DFT results

Task: estimate the PET-MAD-S 1.6 (machine-learned potential) result for TiNbCN [P3m1].
Answer: compression modulus 251 GPa

Task: estimate the PET-OMAD-S (machine-learned potential) result for InAlP2 [P3m1].
Answer: compression modulus 73 GPa